Calculated properties

Crystal, Space group, Case, Method, Remark, Result
monoclinic hafnia, P21/c, "V_{O}-La_{Hf} pair, most stable configuration of each charge state", r2SCAN, not checked against measurements, transition level above valence band (+1/0) 3.16 eV; pressure coefficient of the transition level's height above the valence band (+1/0) 2 meV/GPa; pressure coefficient of the transition level's depth below the conduction band (+1/0) 3 meV/GPa
beta-gallium(III) oxide, C2/m, "Zr_{Ga}-N_{O} pair, most stable configuration of each charge state", r2SCAN, the pair may not be bound; its two charges lie on unlike sites or axes; not checked against measurements, transition level above valence band (+1/0) 0.96 eV; pressure coefficient of the transition level's height above the valence band (+1/0) 5 meV/GPa; pressure coefficient of the transition level's depth below the conduction band (+1/0) 40 meV/GPa
α-aluminum oxide, -, Br_{O} defect, HSE06, a lower state may be missing; the host's gap may be too narrow; this method missed its lab check, transition level above valence band (+1/-1) 7.60 eV; transition level below conduction band (+1/-1) 0.52 eV
Mg3CdTe4, P-43m, "Nb_{Mg} defect, chemically ordered alloy", HSE06, "spin-orbit coupling matters here, and is left out; less sure for a partly filled d or f shell; a charge may not be stable; the host's gap may be too narrow", transition level above valence band (+2/+1) 0.25 eV; transition level below conduction band (+2/+1) 2.50 eV
InAlP2, P-4m2, I_{P} defect, r2SCAN with HSE06 band edges, -, transition level above valence band (+2/0) 1.80 eV; transition level below conduction band (+2/0) 0.47 eV
monoclinic zirconium dioxide, -, "As_{O} defect, at the O site with 3 Zr neighbors (average distance 2.09 Å), spin moment 0 μB in the +3 charge state and 1 μB in the +2 charge state, with the +3 charge state in a metastable structure", DD-r2SCAN, it has rearranged away from the named sites; one charge is never the lowest (negative U), transition level above valence band (+3/+2) 3.22 eV; transition level below conduction band (+3/+2) 2.79 eV
MgZnO2, Pmc21, "Y_{Zn} defect, chemically ordered alloy", HSE06 + a hydrogenic model with r2SCAN's band mass, the host's gap may be too narrow; this method missed its lab check, transition level above valence band (+1/0) 3.78 eV; transition level below conduction band (+1/0) 0.08 eV
an adatom of Pt on free-standing monolayer 1T-HfSe2, -, -, r2SCAN+rVV10, such values missed their lab check, transition level above valence band (0/-1) 1.00 eV; transition level below conduction band (0/-1) -0.05 eV; transition level relative to the vacuum level (0/-1) -4.90 eV
quartz (silica), P3221, "K_{i}-C_{O} pair, most stable configuration of each charge state", r2SCAN, not checked against measurements, transition level above valence band (+1/0) 2.59 eV
tetragonal perovskite BTO, -, Mo_{Ba} defect, r2SCAN with HSE06 band edges, the perfect host is probably unstable at 0 K; less sure for a partly filled d or f shell; the host's gap is unsure, transition level above valence band (+2/+1) 2.65 eV; transition level below conduction band (+2/+1) 0.65 eV
GaAl7N8, Cm, "Pd on Ga's site, an ordered alloy", r2SCAN with HSE06 band edges, less sure for a partly filled d or f shell; an unsure finite-size correction; the host's gap may be too narrow, transition level above valence band (-2/-3) 4.40 eV; transition level below conduction band (-2/-3) 0.83 eV
3C-silicon carbide, F-43m, "Fe_{Si} defect, spin magnetic moments of 3 and 4 μB in charge states +1 and 0, respectively", HSE06, -, transition level above valence band (+1/0) 0.55 eV; transition level below conduction band (+1/0) 1.67 eV